Calculated properties

## CeTe, (110) film, about 8 Å thick, with Bi for the outermost Ce
GGA-PBEsol results
remark: doubtful
density of states within about 0.2 eV of the Fermi energy: 1.297 states/eV per atom
electron spin polarization in an energy window around EF: 61.47 %